RPBE//r2SCAN+rVV10 predicts that the reaction SiH3* + H* → SiH2* + H2(g) (elimination from an adsorbed fragment; the group's H leaves with the other site's H) at the two atoms of one dimer (Si-SiH3 and Si-H) on H/Si(001)-(2×1), H-covered everywhere but the reaction site (2.36 nm² cell) (remark: not checked against measurements; the path's product lies well above the lowest) has a reaction energy to the separated products of 2.50 eV, a surface reaction energy excluding product desorption of 2.52 eV and a desorption energy of the gaseous product of -0.02 eV.